[DFT-PBEsol] α-cristobalite SiO2(101) surface with 4.9 single silanol groups per nm², band of the O-H stretch of hydrogen-bonded OH bonded to Si (the higher in wavenumber of 2 such; one mode per cell) at the reacting site after the step O-MoCl4* + H2O → O-MoCl3(OH)* + HCl (earlier: MoCl5 binds at O-H and loses Cl as HCl), supercell cross-section 1.6 nm² (remark: not checked against measurements; the product may have lower forms): infrared band strength per cell for out-of-plane polarisation = 200 km/mol